Formula & Symmetry & System & Method & Enthalpy relative to hcp [meV/atom] \\
\hline
Cu (copper) & I4/mmm, No. 139 & under 9 GPa & GFN1-xTB (tight binding) & 21.55 \\